With PBEsol on rescaled r2SCAN geometries, we obtain for interstitial O in Ni3Si (Pm-3m) (most stable site, O next to 1 Si and 3 Ni, O taken from H2O with release of H2) (remark: not checked against measurements) a heat of solution without zero-point correction of 3.71 eV and a solution energy including r2SCAN zero-point energy of 3.52 eV.
Calculations on a substitutional Sn impurity at the Al site in ruthenium aluminide (#221) (chemical potentials bounded by the elemental phases or spontaneous vacancy formation, competing compounds not considered) with optB86b-vdW on r2SCAN geometries (remark: not checked against measurements) yield a defect formation energy of dissolved Sn, Ru-rich chemical potentials, bulk Sn reference of 0.02 eV and a defect formation energy of dissolved Sn, Al-rich chemical potentials, bulk Sn reference of 1.27 eV.
With r2SCAN+rVV10 on rescaled r2SCAN geometries, we obtain for one F atom captured by the Al monovacancy in copper dialuminide (#140) (F with 2 neighboring Al, incl. vacancy formation, μ_F from HF with H2 released, μ_Al from pure Al) (remark: not checked against measurements) a heat of solution without zero-point correction of 0.33 eV and a solution energy including r2SCAN zero-point energy of 0.27 eV.
With r²SCAN, we obtain for Al at an interstitial site in tungsten semicarbide (#162) (remark: not checked against measurements) a solution energy of Al relative to bulk Al of 4.75 eV.